Q: What does ωB97X-D3(BJ) give for the gas-phase oxidative addition Ru(PhEt) + Cl2 → Ru(PhEt)Cl2 (PhEt: ethylbenzene)?
A: The Cl-Cl bond length (reacting bond, second reactant) is 1.98 angstrom, the Mayer bond order of the reacting Cl–Cl bond in the second reactant is 1.10 and the Cl Hirshfeld charge (reaction site, second reactant) is 0 e.